| crystal | space group | system | functional | density of states within about 0.4 eV of the Fermi energy [states/eV per atom] | spin polarization ratio near the Fermi energy [%] | total spin magnetic moment of the cell [Bohr magnetons] | maximum atom-resolved spin moment [Bohr magnetons] |
|---|---|---|---|---|---|---|---|
| L12 Fe3Pt | Pm-3m | Na substituting for Fe, 1 in 24 | PBEsol | 1.214 | -25.77 | 62.07 | 2.720 |